Compound & System & Method & Remark & Result \\
\hline
NiSi2 (fluorite, C1), Σ11 (113)[1-10] symmetric tilt GB, C on Si site & 1 solute atom per 0.72 nm² & DFT-r2SCAN & not checked against measurements; the cut leaves faces that lie above the crystal's plain ones & free-surface segregation energy from its most stable form, off the lattice sites beside an empty Si site, in bulk NiSi2 (negative if bound) (solute at its most stable site on either fracture surface) -1.13 eV \\
C substituting for Si at the metastable form of the coincidence interface of Si-terminated NiSi2(111) with O-terminated α-quartz SiO2(0001) & one solute atom per 0.88 nm², with SiO2 strained 2.4% and 2.4% to fit a 7:4 surface-cell match at 19.1° rotation & DFT-r2SCAN & not checked against measurements; an idealized interface, with no sites tried inside the SiO2; the partner has distorted; the clean interface may be only metastable; a lower, rearranged form isn't counted; may depend strongly on the coverage; the conductor would break within itself first; the fracture surfaces are metastable; the bare oxygen-rich face may have a lower form & free-surface segregation energy from its most stable form, off the lattice sites beside an empty Si site, in bulk NiSi2 (negative if bound) (solute on the NiSi2 fracture surface) -2.83 eV \\